Relaxed structures from a DFT study of these cases:
- an O vacancy with added 2 H near the interface of La-doped HfO2/SiO2 on Si(001)
- an O vacancy near the interface of La-doped HfO2/SiO2 on Si(001)

They can include metastable forms and reference structures, such as a clean host or a free molecule. Learned potentials proposed many of the starting structures, and made any amorphous part.

A periodic cell (H6Hf29La4O127Si122), relaxed in r2SCAN:
288
Lattice="10.8885 0 0 0 10.8885 0 -0.2157 0.2866 38.3443" pbc="T T T"
Si 7.338 1.522 0.149
Si 6.43 6.624 0.312
Si 3.557 9.5 0.274
Si 1.642 7.037 0.448
Si 9.239 3.989 0.469
Si 4.299 4.37 0.491
Si 9.934 10.056 0.489
Si 0.678 0.979 0.593
Si 5.53 2.656 1.492
Si 5.326 8.353 1.503
Si -0.009 8.236 1.643
Si 8.008 5.534 1.702
Si 2.503 0.066 1.754
Si 8.252 0.12 1.795
Si 10.761 2.805 1.807
Si 2.78 5.548 1.837
Si 4.038 1.444 2.924
Si 6.735 9.624 2.949
Si 6.727 4.085 3.037
Si 9.448 6.905 2.978
Si 1.323 4.172 3.065
Si 4.091 7.009 3.088
Si 9.451 1.513 3.241
Si 1.264 9.563 3.154
Si 5.375 0.093 4.335
Si 8.098 8.267 4.348
Si 2.711 2.801 4.372
Si 5.41 5.538 4.382
Si 10.819 5.555 4.373
Si 10.831 0.088 4.49
Si 8.064 2.852 4.518
Si 2.681 8.265 4.48
Si 4.027 4.194 5.745
Si 6.698 1.44 5.784
Si 1.354 1.455 5.786
Si 9.485 4.22 5.79
Si 1.292 6.887 5.779
Si 6.787 6.889 5.751
Si 9.439 9.608 5.771
Si 4.054 9.651 5.776
Si 8.096 0.087 7.121
Si -0.033 2.838 7.117
Si 5.368 2.837 7.132
Si 2.665 5.53 7.121
Si 5.416 8.265 7.106
Si 10.83 8.273 7.128
Si 2.707 0.107 7.159
Si 8.142 5.57 7.158
Si 4.034 1.486 8.524
Si 9.472 1.464 8.458
Si 1.322 4.184 8.498
Si 6.76 4.187 8.485
Si 4.042 6.905 8.463
Si 9.497 6.931 8.518
Si 1.324 9.625 8.495
Si 6.76 9.627 8.495
Si -0.023 0.145 9.824
Si 8.1 2.797 9.841
Si 5.403 5.561 9.84
Si 5.431 0.132 9.851
Si 2.662 2.832 9.877
Si -0.015 5.567 9.851
Si 2.696 8.25 9.851
Si 8.125 8.286 9.861
Si 9.497 4.166 11.133
Si 4.048 4.192 11.201
Si 6.766 6.915 11.215
Si 4.073 9.648 11.169
Si 9.493 9.694 11.162
Si 1.309 1.486 11.256
Si 6.741 1.482 11.287
Si 1.361 6.884 11.252
Si 2.744 0.113 12.544
Si 8.133 5.472 12.487
Si -0.024 8.342 12.481
Si 8.178 0.136 12.597
Si 5.325 2.855 12.649
Si 10.811 2.887 12.589
Si 2.726 5.479 12.634
Si 5.427 8.325 12.56
Si 9.523 6.884 13.714
Si 4.096 6.93 13.906
Si 1.349 9.679 13.863
Si 6.822 9.664 13.95
Si 9.477 1.546 13.997
Si 6.768 4.205 13.951
Si 3.947 1.484 14.069
Si 1.34 4.108 14.05
Si 0.364 0.509 15.096
Si 0.247 5.894 15.093
Si 8.013 7.973 15.094
Si 5.66 0.37 15.246
Si 5.703 5.853 15.238
Si 2.507 8.099 15.16
Si 2.026 2.222 15.413
Si 7.854 2.652 15.36
O 1.355 7.01 15.573
O 6.867 6.95 15.679
O 6.744 1.499 15.753
O 9.001 8.427 16.324
H -0.027 10.916 16.438
H 5.109 5.293 16.477
O 10.408 5.447 16.48
O 3.175 8.666 16.544
O 5.042 10.57 16.585
O 8.355 3.343 16.757
O 2.064 2.396 17.082
Si 3.847 9.864 17.391
O 2.71 10.903 17.809
Si 9.095 8.328 17.922
Si 10.702 5.638 18.051
Si 8.315 3.973 18.248
Si 1.937 1.336 18.335
O 7.424 5.324 18.322
O 1.401 5.558 18.356
O 9.583 9.759 18.445
O 10.105 7.135 18.489
O 7.637 7.982 18.501
O 0.394 0.898 18.649
O 9.808 4.451 18.735
O 4.526 9.277 18.742
O 5.405 6.746 19.029
O 7.662 2.874 19.228
Si 7.016 6.636 19.183
Si 10.379 10.723 19.474
Si 4.469 7.911 19.633
O 2.545 1.847 19.742
O 2.971 7.338 19.679
Si 2.143 5.931 19.778
O 5.817 1.013 19.944
O 3.291 4.816 20.124
O 0.421 9.641 20.297
Si 6.641 2.328 20.357
O 9.401 0.57 20.496
O 5.634 3.583 20.735
O 7.495 6.651 20.724
O 0.935 6.062 20.795
O 2.973 9.905 20.918
O 5.231 8.479 20.976
Hf 4.842 10.623 21.12
Si 4.305 4.37 21.299
La 10.111 7.452 21.38
O 0.463 3.089 21.538
Si 1.509 9.827 21.536
H 9.657 4.976 21.568
Hf 2.125 2.053 21.683
O 7.496 2.094 21.729
O 8.506 9.168 21.684
O 5.016 5.572 22.134
Hf 8.412 0.248 22.185
O 1.187 0.343 22.302
O 3.959 1.016 22.334
Hf 6.857 8.215 22.316
O 3.439 3.505 22.36
Si 10.724 4.282 22.391
O 1.133 8.593 22.47
O 6.349 10.386 22.459
La 7.344 4.409 22.823
H 0.857 5.131 22.998
O 7.81 6.693 23.191
O 9.69 0.459 23.62
O 9.783 3.807 23.655
O 2.647 6.784 23.663
O 10.204 7.384 23.736
O 5.292 8.108 23.796
Hf 4.486 6.35 23.933
O 1.941 2.082 23.995
O 5.738 2.688 24.106
Hf 3.976 1.779 24.219
Hf 1.139 7.795 24.421
O 7.565 9.057 24.363
Hf 0.525 0.771 24.602
O 6.191 5.199 24.626
O 1.357 9.838 24.946
Hf 8.643 7.448 24.98
O 4.153 10.82 24.984
Hf 5.825 9.691 25.211
O 0.778 5.825 25.324
Hf 10.531 4.187 25.57
O 8.94 5.499 25.672
O 10.338 2.067 25.806
Hf 5.888 3.687 25.904
O 4.106 5.764 25.866
O 4.145 2.636 26.216
O 2.145 7.821 26.308
O 9.829 8.406 26.29
O 7.618 2.947 26.423
O 4.711 8.624 26.503
Hf 2.712 9.784 26.568
O 1.839 0.812 26.651
O 6.605 10.826 26.654
O 1.436 3.875 26.847
Hf 2.231 5.815 26.765
O 7.359 7.386 26.861
Hf 5.308 6.839 27.351
Hf 9.067 1.914 27.46
O 9.787 4.044 27.536
O 6.244 5.021 27.463
Hf 8.228 5.461 27.602
Hf 3.078 1.934 27.817
O 9.591 10.852 27.763
O 3.98 10.836 27.944
Hf 8.925 8.764 28.008
O 3.711 5.913 28.286
O 0.986 6.063 28.383
O 1.626 9.517 28.395
Hf 6.057 0.304 28.529
O 9.177 6.793 28.742
O 10.641 2.086 28.829
Hf 0.592 3.992 28.822
O 7.521 1.742 28.952
O 4.947 2.083 29.048
O 7.339 9.585 29.058
O 2.437 3.341 29.18
Hf 0.258 11.002 29.189
O 5.68 7.229 29.287
O 8.004 4.597 29.467
O 10.26 9.12 29.517
O 2.173 0.874 29.559
Hf 1.059 7.673 29.686
O 3.119 7.975 29.782
Hf 3.16 9.99 29.963
Hf 6.637 3.266 30.146
Hf 4.051 6.143 30.232
O 5.164 10.185 30.151
O 5.048 4.412 30.513
Hf 6.391 8.61 30.645
O -0.12 4.606 30.671
O 2.089 5.783 30.828
Hf 9.019 5.862 30.854
O 8.011 7.57 30.937
O 10.652 7.115 31.049
La 3.522 2.305 31.144
O -0.161 0.496 31.194
O 1.43 9.216 31.177
O 6.051 1.983 31.658
O 1.128 2.873 31.746
O 5.015 7.43 31.739
Si 1.278 4.657 31.796
O 7.787 4.251 31.876
O 3.272 10.863 31.851
La 9.691 8.933 32.011
Si -0.005 1.767 32.193
O 9.39 2.33 32.313
O 2.9 4.299 32.508
O 7.182 9.584 32.466
O 9.206 6.517 32.961
Si 8.425 3.37 33.086
Hf 2.217 9.672 33.057
O 0.61 5.194 33.159
Si 5.969 1.949 33.284
Si 4.561 7.424 33.313
O 3.028 7.91 33.372
O 4.762 3.024 33.612
O 0.485 1.313 33.694
O 4.745 5.85 33.734
O 5.697 0.444 33.814
Si 3.919 4.441 33.759
O 7.323 2.529 33.922
Si 10.102 5.579 33.892
O 0.24 9.707 33.879
Si 6.414 9.85 33.881
O 5.44 8.549 34.098
O 9.272 4.204 34.161
O 3.002 10.651 34.602
Si 0.001 11.069 34.78
O 3.177 4.449 35.164
O 7.34 9.886 35.226
O 9.378 0.525 35.251
O 10.49 6.181 35.333
Si 2.582 0.401 35.998
O 2.71 2.019 36.007
O 0.96 10.991 36.083
Si 8.202 10.819 36.238
Si 2.471 3.579 36.312
O 0.924 4.065 36.368
Si 0.083 5.426 36.675
O 7.224 0.991 37.028
O 3.458 10.65 37.217
H 6.86 7.425 37.421
O 9.014 9.969 37.365
O 9.675 5.029 37.533
O 0.963 6.505 37.471
H 0.815 1.822 37.624
O 3.182 3.94 37.698
O 8.027 3.132 38.194
O 5.098 5.776 38.181
O 2.42 8.493 38.222

A periodic cell (H6Hf29La4O127Si122, charge +4), relaxed in r2SCAN:
288
Lattice="10.8885 0 0 0 10.8885 0 -0.2157 0.2866 38.3443" pbc="T T T"
Si 7.347 1.461 0.177
Si 6.425 6.533 0.327
Si 3.567 9.432 0.365
Si 9.248 3.91 0.504
Si 4.308 4.29 0.542
Si 1.683 6.976 0.513
Si 9.983 10.001 0.508
Si 0.726 0.912 0.644
Si 5.541 2.575 1.529
Si 5.344 8.264 1.538
Si 8.01 5.455 1.722
Si -0.003 8.158 1.666
Si 8.267 0.033 1.796
Si 10.777 2.733 1.835
Si 2.514 10.875 1.84
Si 2.804 5.473 1.891
Si 4.059 1.364 2.97
Si 9.454 6.821 2.996
Si 6.754 9.539 2.965
Si 6.74 4.002 3.062
Si 1.335 4.093 3.096
Si 4.114 6.928 3.131
Si 9.461 1.424 3.25
Si 1.26 9.468 3.199
Si 2.716 2.716 4.402
Si 5.422 5.445 4.414
Si 10.821 5.469 4.393
Si 8.103 8.179 4.368
Si 5.392 10.886 4.36
Si 8.073 2.756 4.534
Si 2.684 8.17 4.514
Si 10.826 10.887 4.517
Si 6.707 1.345 5.801
Si 1.354 1.363 5.801
Si 4.03 4.105 5.767
Si 9.489 4.123 5.8
Si 1.294 6.79 5.801
Si 6.793 6.798 5.77
Si 9.436 9.517 5.792
Si 4.061 9.558 5.793
Si -0.037 2.74 7.131
Si 5.368 2.737 7.141
Si 2.662 5.431 7.143
Si 5.411 8.163 7.123
Si 10.825 8.175 7.138
Si 8.092 10.879 7.143
Si 8.142 5.466 7.164
Si 2.706 10.897 7.166
Si 4.03 1.386 8.524
Si 9.469 1.366 8.472
Si 1.316 4.08 8.51
Si 6.756 4.087 8.487
Si 4.037 6.803 8.481
Si 9.492 6.825 8.516
Si 1.322 9.524 8.494
Si 6.752 9.524 8.505
Si 8.085 2.699 9.845
Si 5.398 5.448 9.847
Si -0.022 10.925 9.824
Si 2.656 2.722 9.879
Si -0.027 5.464 9.851
Si 2.676 8.146 9.857
Si 8.112 8.167 9.855
Si 5.412 10.914 9.851
Si 9.478 4.074 11.13
Si 9.493 9.563 11.136
Si 4.04 4.076 11.203
Si 6.754 6.804 11.217
Si 4.048 9.546 11.166
Si 1.309 1.371 11.254
Si 6.721 1.374 11.275
Si 1.34 6.775 11.255
Si 8.12 5.372 12.502
Si -0.048 8.224 12.492
Si 5.39 8.207 12.539
Si 8.164 10.888 12.534
Si 10.799 2.776 12.553
Si 2.712 5.372 12.621
Si 2.726 10.883 12.563
Si 5.3 2.73 12.654
Si 9.497 6.788 13.758
Si 9.466 1.396 13.908
Si 6.74 4.09 13.938
Si 4.067 6.824 13.905
Si 1.325 9.553 13.878
Si 6.796 9.552 13.889
Si 1.325 3.993 14.016
Si 3.932 1.355 14.1
Si 0.322 0.392 15.079
Si 0.258 5.777 15.066
Si 7.92 7.871 15.078
Si 5.679 0.233 15.226
Si 7.856 2.482 15.233
Si 5.657 5.728 15.223
Si 2.476 7.977 15.176
Si 1.977 2.102 15.374
O 1.346 6.875 15.658
O 6.794 6.85 15.717
O 6.757 1.362 15.76
O 8.789 8.389 16.412
H -0.075 10.854 16.448
H 5.04 5.177 16.462
O 10.439 5.266 16.477
O 8.498 3.156 16.61
O 3.113 8.564 16.613
O 5.155 10.344 16.598
O 1.937 2.264 17.087
Si 3.893 9.744 17.353
O 2.919 10.883 17.909
Si 8.279 3.788 18.046
O 7.318 5.112 18.036
Si 10.589 5.493 18.022
Si 8.973 8.178 17.952
Si 1.953 1.214 18.311
O 10.022 6.986 18.482
O 1.202 5.469 18.628
O 9.692 4.327 18.74
O 9.51 9.515 18.659
O 0.516 0.545 18.76
O 7.628 7.728 18.765
O 4.493 9.134 18.805
O 7.613 2.676 19.003
Si 6.978 6.257 19.109
O 5.366 6.527 19.149
Si 4.43 7.732 19.64
Si 10.376 10.516 19.571
O 2.482 1.875 19.714
O 5.604 1.046 19.765
O 2.888 7.252 19.802
Si 2.078 5.857 19.898
Si 6.555 2.284 20.128
O 3.16 4.704 20.165
O 9.426 0.537 20.485
O 5.657 3.64 20.451
O 7.63 5.901 20.558
O 0.225 9.407 20.616
Hf 4.711 10.519 20.795
H 0.491 3.477 20.926
O 2.678 10.198 20.915
O 5.026 8.377 21.028
La 9.54 7.35 21.086
Si 4.326 4.253 21.172
O 0.979 5.927 21.18
O 7.387 2.091 21.531
Hf 2.38 1.689 21.66
O 1.058 3.428 21.712
O 8.364 9.114 21.668
Si 1.355 9.806 21.756
O 4.972 5.508 21.988
O 6.274 10.444 22.036
Hf 8.29 0.279 22.057
O 3.728 3.195 22.22
O 0.929 0.402 22.358
O 4.051 0.764 22.362
La 7.157 4.455 22.508
Si 1.141 4.937 22.525
Hf 6.53 8.452 22.476
O 1.39 8.731 22.938
O 7.619 6.831 23.046
O 2.458 5.408 23.287
O 10.691 4.828 23.43
O 10.059 7.405 23.534
O 9.466 0.681 23.556
H 10.31 6.445 23.589
Hf 4.303 6.206 23.844
O 5 8.052 23.841
O 2.116 2.041 23.923
O 5.94 2.583 24.089
Hf 4.146 1.729 24.177
O 7.321 9.274 24.198
Hf 0.347 1.112 24.398
O 5.935 5.173 24.408
Hf 0.559 8.428 24.818
Hf 8.317 7.516 24.878
O 4.28 10.833 25.104
O 1.105 10.384 25.217
O 0.645 6.402 25.384
O 10.4 2.53 25.598
Hf 10.627 4.575 25.598
O 8.82 5.652 25.582
Hf 5.851 9.553 25.592
Hf 6.015 3.705 25.802
O 3.917 6.116 25.787
O 9.666 8.746 25.82
O 4.272 2.736 26.157
O 6.784 7.702 26.209
O 2.022 8.255 26.201
O 7.727 3.068 26.448
Hf 2.796 10.11 26.663
O 1.42 4.358 26.77
Hf 2.142 6.249 26.779
O 4.463 8.738 26.812
O 7.022 10.47 26.954
O 1.898 1.032 27.173
O 6.274 5.196 27.24
Hf 5.186 6.927 27.375
O 9.842 0.336 27.544
Hf 9.225 2.249 27.541
O 9.873 4.362 27.591
Hf 8.229 5.576 27.653
O 4.359 0.22 27.779
Hf 3.43 2.086 27.94
Hf 8.89 9.361 27.854
O 8.8 7.362 28.046
O 3.613 6.013 28.291
O 0.896 6.395 28.39
O 1.916 9.667 28.511
Hf 6.218 0.388 28.716
O -0.023 2.401 28.792
Hf 0.827 4.309 28.946
Hf 0.57 0.428 28.993
O 7.733 1.916 28.972
O 2.595 3.442 29.13
O 5.186 2.192 29.191
O 10.407 9.396 29.222
O 5.695 7.276 29.268
O 7.608 9.81 29.379
O 8.004 4.872 29.535
O 2.521 0.961 29.711
Hf 1.03 7.954 29.695
O 3.082 7.964 30.009
O 5.232 10.177 30.148
Hf 6.764 3.366 30.274
Hf 4.048 6.166 30.276
Hf 3.219 10.004 30.259
O 5.155 4.49 30.549
O 2.074 5.48 30.63
O -0.164 4.614 30.748
Hf 6.479 8.579 30.715
O 10.595 7.233 30.924
O 8.086 7.523 30.866
O -0.013 0.651 30.981
Hf 9.075 5.838 31.15
La 3.641 2.373 31.306
O 1.391 9.303 31.292
O 6.151 2.027 31.726
O 1.206 2.917 31.834
O 5.096 7.392 31.767
Si 1.339 4.637 31.877
La 9.717 9.114 31.946
O 7.902 4.184 31.961
O 3.338 10.836 32.058
Si 0.086 1.745 32.173
O 9.452 2.216 32.379
O 7.221 9.541 32.481
O 2.991 4.413 32.568
O 9.257 6.527 33.07
Si 8.549 3.288 33.184
O 0.692 5.343 33.157
O 3.066 7.846 33.334
Hf 2.226 9.624 33.254
Si 6.05 1.963 33.369
Si 4.618 7.409 33.357
O 0.59 1.145 33.607
O 4.822 3.041 33.63
O 5.768 0.444 33.818
O 4.844 5.858 33.814
Si 3.991 4.472 33.867
O 0.193 9.62 33.908
Si 6.466 9.841 33.925
O 7.398 2.539 34.021
Si 10.204 5.601 33.997
O 5.457 8.57 34.103
O 9.459 4.161 34.154
O 3.067 10.52 34.745
Si 0.001 11.021 34.799
O 9.389 0.549 35.204
O 3.238 4.425 35.243
O 7.42 9.857 35.22
O 10.555 6.175 35.425
O 2.737 1.975 35.951
Si 2.6 0.365 36.103
O 0.971 10.958 36.073
O 0.949 4.008 36.337
Si 8.252 10.811 36.263
Si 2.493 3.518 36.366
Si 0.13 5.357 36.762
O 7.238 0.946 37.02
O 9.118 9.966 37.329
O 3.45 10.646 37.327
H 6.848 7.334 37.429
O 1.044 6.401 37.539
O 9.701 4.944 37.556
H 0.92 1.738 37.678
O 3.174 3.831 37.76
O 8.047 3.059 38.198
O 5.094 5.683 38.187
O 2.43 8.442 38.246

A periodic cell (H6Hf29La4O127Si122, charge +4), relaxed in r2SCAN:
288
Lattice="10.8885 0 0 0 10.8885 0 -0.2157 0.2866 38.3443" pbc="T T T"
Si 7.356 1.476 0.18
Si 6.444 6.556 0.336
Si 3.574 9.447 0.36
Si 9.256 3.929 0.509
Si 4.324 4.309 0.532
Si 1.687 6.989 0.512
Si 9.987 10.015 0.509
Si 0.734 0.925 0.648
Si 5.549 2.592 1.532
Si 5.352 8.283 1.543
Si 8.021 5.472 1.734
Si 0.005 8.175 1.672
Si 8.275 0.049 1.802
Si 10.787 2.748 1.838
Si 2.524 10.889 1.842
Si 2.812 5.485 1.886
Si 4.068 1.38 2.973
Si 9.465 6.837 3.005
Si 6.763 9.556 2.972
Si 6.749 4.017 3.067
Si 1.346 4.107 3.099
Si 4.122 6.941 3.13
Si 1.271 9.483 3.202
Si 9.472 1.44 3.254
Si 2.726 2.731 4.408
Si 5.431 5.462 4.419
Si 10.834 5.484 4.401
Si 8.114 8.195 4.377
Si 5.402 10.904 4.368
Si 8.083 2.772 4.54
Si 2.695 8.184 4.518
Si 10.838 10.903 4.524
Si 1.365 1.379 5.809
Si 6.718 1.362 5.809
Si 4.042 4.121 5.774
Si 9.5 4.139 5.808
Si 1.306 6.807 5.809
Si 6.804 6.814 5.777
Si 9.448 9.533 5.8
Si 4.071 9.573 5.799
Si -0.025 2.756 7.141
Si 5.423 8.181 7.132
Si 10.839 8.193 7.149
Si 5.379 2.755 7.15
Si 2.675 5.448 7.152
Si 8.152 5.483 7.174
Si 2.717 10.913 7.176
Si 8.104 10.894 7.151
Si 4.042 1.403 8.534
Si 9.481 1.379 8.481
Si 1.329 4.096 8.518
Si 6.766 4.104 8.499
Si 4.049 6.822 8.49
Si 9.505 6.842 8.525
Si 1.335 9.541 8.507
Si 6.764 9.542 8.515
Si -0.011 10.942 9.839
Si 2.668 2.738 9.89
Si 8.097 2.711 9.854
Si -0.011 5.481 9.86
Si 5.408 5.467 9.86
Si 2.693 8.165 9.872
Si 8.126 8.186 9.866
Si 5.425 10.932 9.863
Si 9.496 4.083 11.132
Si 4.048 4.094 11.216
Si 6.769 6.824 11.226
Si 4.065 9.567 11.184
Si 9.504 9.581 11.153
Si 1.321 1.39 11.269
Si 6.733 1.389 11.291
Si 1.356 6.794 11.267
Si 8.138 5.382 12.496
Si -0.032 8.241 12.505
Si 10.81 2.795 12.569
Si 2.721 5.388 12.639
Si 5.413 8.231 12.557
Si 2.739 10.904 12.582
Si 8.175 10.905 12.558
Si 5.312 2.751 12.666
Si 9.514 6.788 13.752
Si 9.482 1.415 13.93
Si 6.763 4.111 13.94
Si 4.086 6.842 13.911
Si 1.337 9.572 13.896
Si 6.816 9.568 13.926
Si 1.325 4.017 14.04
Si 3.939 1.387 14.118
Si 0.338 0.411 15.103
Si 0.257 5.797 15.105
Si 7.967 7.878 15.089
Si 5.688 0.268 15.24
Si 5.688 5.753 15.22
Si 2.49 7.987 15.181
Si 7.872 2.509 15.251
Si 1.974 2.138 15.399
O 1.361 6.891 15.674
O 6.833 6.863 15.749
O 6.768 1.394 15.776
H 5.067 5.186 16.45
O 8.93 8.354 16.374
O 10.435 5.325 16.531
H -0.056 10.883 16.477
O 8.501 3.185 16.637
O 3.147 8.567 16.61
O 5.142 10.402 16.617
O 1.894 2.335 17.109
Si 3.854 9.806 17.328
O 2.812 10.916 17.793
Si 9.026 8.209 17.938
Si 8.27 3.8 18.077
O 7.277 5.107 18.052
Si 10.577 5.53 18.083
Si 1.931 1.261 18.318
O 10.007 7.011 18.571
O 7.573 7.798 18.557
O 9.536 9.572 18.599
O 1.19 5.434 18.689
O 0.505 0.616 18.841
O 9.65 4.379 18.792
O 4.402 9.241 18.817
Si 6.83 6.404 18.859
O 5.226 6.642 18.871
O 7.657 2.668 19.045
Si 4.337 7.793 19.56
Si 10.368 10.522 19.589
O 2.554 1.882 19.7
O 5.652 1.004 19.78
O 2.816 7.289 19.783
Si 2.091 5.851 19.935
Si 6.591 2.249 20.156
O 3.249 4.769 20.201
O 5.707 3.608 20.448
O 9.386 0.496 20.514
O 7.241 6.183 20.48
O 0.222 9.398 20.619
Hf 4.732 10.495 20.807
H 0.559 3.459 20.885
O 2.678 10.24 20.907
H 6.434 5.927 20.988
O 5.019 8.322 20.954
Si 4.399 4.229 21.192
O 1.019 5.9 21.231
La 9.661 7.286 21.367
O 7.38 2.008 21.581
O 8.317 9.03 21.563
Hf 2.415 1.656 21.65
O 1.134 3.404 21.663
Si 1.364 9.803 21.749
O 5.126 5.463 21.999
O 6.256 10.348 22.063
Hf 8.273 11.049 22.082
O 3.784 3.176 22.226
O 0.927 0.401 22.345
O 4.087 0.751 22.371
Hf 6.541 8.326 22.411
Si 1.165 4.874 22.555
La 7.256 4.14 22.864
O 1.45 8.711 22.906
O 7.648 6.696 23.006
O 2.505 5.342 23.29
O 10.723 4.671 23.432
O 9.983 7.689 23.547
O 9.454 0.629 23.562
O 5.017 7.971 23.793
O 2.137 2.013 23.91
Hf 4.324 6.138 23.863
O 7.341 9.19 24.126
Hf 4.144 1.686 24.203
O 5.968 2.543 24.166
Hf 0.342 1.1 24.384
O 5.924 5.082 24.494
Hf 8.407 7.488 24.815
Hf 0.536 8.414 24.782
O 4.293 10.797 25.107
O 1.101 10.374 25.187
O 0.664 6.391 25.329
O 10.384 2.511 25.588
Hf 10.638 4.581 25.553
O 8.813 5.61 25.56
Hf 5.892 9.5 25.555
O 3.932 6.105 25.794
Hf 5.948 3.676 25.943
O 9.683 8.705 25.921
O 4.214 2.674 26.169
O 6.82 7.687 26.213
O 2.02 8.244 26.206
O 7.702 3.044 26.431
Hf 2.791 10.08 26.656
O 1.417 4.357 26.753
Hf 2.139 6.255 26.769
O 4.479 8.728 26.78
O 6.994 10.472 26.918
O 1.866 0.998 27.169
O 6.262 5.177 27.299
Hf 5.203 6.942 27.381
Hf 9.231 2.236 27.519
O 9.827 0.317 27.558
O 9.869 4.346 27.574
Hf 8.239 5.57 27.645
O 4.312 11.068 27.828
Hf 8.91 9.315 27.853
Hf 3.378 2.051 27.968
O 8.816 7.321 28.121
O 3.613 6.037 28.287
O 0.884 6.395 28.369
O 1.906 9.65 28.514
Hf 6.216 0.377 28.694
O -0.03 2.389 28.781
Hf 0.804 4.305 28.916
Hf 0.552 0.404 28.99
O 7.724 1.911 28.95
O 2.58 3.457 29.131
O 5.18 2.195 29.155
O 10.406 9.375 29.238
O 5.699 7.29 29.272
O 7.591 9.799 29.355
O 8.013 4.86 29.527
O 2.493 0.974 29.712
Hf 1.054 7.926 29.708
O 3.108 7.98 30.015
Hf 3.231 10.016 30.23
O 5.244 10.199 30.166
Hf 6.768 3.364 30.259
Hf 4.053 6.167 30.275
O 5.159 4.489 30.526
O 2.059 5.542 30.62
O -0.16 4.623 30.732
Hf 6.478 8.593 30.72
O 10.601 7.239 30.939
O 8.088 7.541 30.88
O -0.019 0.651 30.985
Hf 9.072 5.853 31.137
La 3.64 2.377 31.303
O 1.401 9.309 31.281
O 6.145 2.034 31.716
O 1.209 2.932 31.822
Si 1.333 4.658 31.848
O 5.106 7.388 31.77
La 9.727 9.142 31.916
O 7.899 4.194 31.952
O 3.341 10.849 32.039
Si 0.086 1.761 32.164
O 9.447 2.227 32.358
O 3.007 4.44 32.523
O 7.227 9.56 32.483
O 0.7 5.34 33.149
O 9.255 6.509 33.065
Si 8.547 3.297 33.171
Hf 2.233 9.635 33.233
O 3.072 7.858 33.332
Si 6.047 1.974 33.359
Si 4.623 7.418 33.356
O 0.585 1.178 33.607
O 4.817 3.052 33.621
O 5.765 0.457 33.818
Si 3.984 4.485 33.844
O 4.843 5.868 33.823
O 0.202 9.645 33.891
Si 6.469 9.856 33.924
O 7.396 2.549 34.009
Si 10.21 5.592 33.987
O 5.463 8.581 34.1
O 9.468 4.151 34.151
O 3.066 10.537 34.732
Si 0.005 11.039 34.788
O 9.392 0.558 35.204
O 3.195 4.429 35.2
O 7.414 9.874 35.227
O 10.564 6.168 35.416
O 2.742 1.985 35.957
Si 2.602 0.375 36.092
O 0.972 10.973 36.067
Si 8.256 10.825 36.262
Si 2.495 3.531 36.355
O 0.948 4.012 36.369
Si 0.131 5.37 36.763
O 7.248 0.964 37.027
O 9.119 9.98 37.334
O 3.45 10.653 37.319
H 6.872 7.358 37.442
O 1.04 6.423 37.536
O 9.7 4.97 37.562
H 0.932 1.746 37.683
O 3.213 3.861 37.728
O 8.054 3.077 38.209
O 5.114 5.706 38.195
O 2.439 8.454 38.252
